Computed values

1. the reaction Rh(CH2CHCHCH2)(Cp)* → Rh(CH2CHCCH2)(Cp)* + H* on Rh(111) precovered with 7.6 CO per nm², 1.57 nm² cell: rev-vdW-DF2 (remark: this method missed its lab check on clean surfaces' barriers) energy of the transition state relative to the gas-phase reactant -1.20 eV, energy of the transition state less that on the clean surface, both relative to the gas 0.99 eV
2. the reaction Al(C2H5)2(Cp)* → Al(C2H5)(Cp)* + C2H5* on Al/Rh-terminated RhAl(110): harmonic transition-state theory on optB88-vdW//rev-vdW-DF2 (remark: the same calculation in rev-vdW-DF2 missed its lab check on barriers; an adsorbate's ring lies on the surface, and has nearly left its metal) log10 of the forward rate constant in s⁻¹ (200 °C) 10.4, log10 of the forward rate constant in s⁻¹ (300 °C) 10.8, log10 of the forward rate constant in s⁻¹ (400 °C) 11.2, log10 of the backward rate constant in s⁻¹ (300 °C, per site at unit coverages) 7.9